* RbLiHfSe₃ (Cmcm): r²SCAN+rVV10 shifted to the HSE06 gap refractive index in the long-wavelength limit 2.55, electronic dielectric constant 6.49, refractive index at a wavelength of 589 nm 2.91, long-wavelength Δn 0.335, 589 nm birefringence 0.702, lowest photon energy with direct absorption coefficient α_dir ≥ 1 μm⁻¹ 1.96 eV
* LaPt₃Cu₂ (P6/mmm): r2SCAN DOS(EF) (with SOC) 0.45 per eV per atom, binding energy per atom relative to free atoms (SOC included) 5.24 eV/atom
* C11H8AuCl2N (Cc): HSE06 calculated band gap 3.44 eV
* Sc₃Pd₄Al (I4/mmm): r2SCAN (remark: metallic, and in good metals electrons carry most of the heat) Pugh's ratio B/G 3.70, longitudinal acoustic velocity 4.95 km/s, shear sound velocity 2.21 km/s, Debye velocity 2.49 km/s, Debye temperature θD 289 K, lower limit of lattice thermal conductivity 0.79 W m⁻¹ K⁻¹
* Nb₂V₄W₅ (P-1): r2SCAN Nb 4d electron count per atom (filled states) 4.4, centre of gravity of the occupied Nb 4d states with respect to the Fermi energy -2.00 eV, V 3d electron count per atom (filled states) 3.9, centre of gravity of the occupied V 3d states with respect to the Fermi energy -1.43 eV, W 5d electron count per atom (filled states) 5.0, centre of gravity of the occupied W 5d states with respect to the Fermi energy -2.45 eV
* NiAs-type manganese monoselenide (P6₃/mmc): r2SCAN energy offset ΔE to the next same-spin valence band 0.00 eV
* PdZn₃ (I4/mmm): r2SCAN (remark: metallic, and in good metals electrons carry most of the heat) Pugh's ratio B/G 3.39, longitudinal acoustic velocity 4.51 km/s, shear sound velocity 2.07 km/s, Debye velocity 2.34 km/s, Debye temperature θD 290 K, lower limit of lattice thermal conductivity 0.83 W m⁻¹ K⁻¹
* Ag₆InBi (P-6m2): r2SCAN interband part of Im ε(ω) at a photon energy of 0.5 eV 87, interband part of Im ε(ω) at a photon energy of 0.75 eV 68, interband part of Im ε(ω) at a photon energy of 1 eV 64, interband part of Im ε(ω) at a photon energy of 1.25 eV 40, interband part of Im ε(ω) at a photon energy of 1.5 eV 28, interband part of Im ε(ω) at a photon energy of 2 eV 13
* La3HfP4 (Cmmm): r2SCAN interband part of Im ε(ω) at a photon energy of 0.5 eV 3.2, interband part of Im ε(ω) at a photon energy of 0.75 eV 0.74, interband part of Im ε(ω) at a photon energy of 1 eV 0.49, interband part of Im ε(ω) at a photon energy of 1.25 eV 2.2, interband part of Im ε(ω) at a photon energy of 1.5 eV 6.4, interband part of Im ε(ω) at a photon energy of 2 eV 8.5
* Y₄RuCl₄ (C2/c): r²SCAN+rVV10 energy above the ground-state hull 0.0 meV per atom, cohesive energy Ec 5.04 eV/atom, calculated density 4.27 g cm⁻³
* Y₂Co₂IrB₆ (Cmmm): r2SCAN interband part of Im ε(ω) at a photon energy of 3 eV 13, interband part of Im ε(ω) at a photon energy of 5 eV 6.6
* Sc₆C₂PSe₃ (C2/m): r2SCAN Se 4p electron count per atom (filled states) 4.8, centre of gravity of the occupied Se 4p states with respect to the Fermi energy -4.19 eV